{"compound": "La substituting for Ta in a stack of amorphous Al₂O₃ sandwiched between TaN(001) electrodes, with 4.8 nm⁻² of excess O", "system": "0.8 Å from the electrode's outer plane at interface 1, at a site bonded to 5 N + 1 O, 8.0×10¹³ per cm²", "method": "LAK", "remark": "one site in one model", "Bader effective charge of the La atom (negative = electrons gained) [e]": 2.05}
{"compound": "TiSi", "space_group": "Pnma, no. 62", "system": "phosphorus in an interstitial position", "method": "PBEsol + defect scattering theory", "remark": "not checked against measurements; only the initial slope, as a whole at.% may add far less", "isotropic average of the dilute-limit defect resistivity per at.% [μΩ cm per at.%]": 101}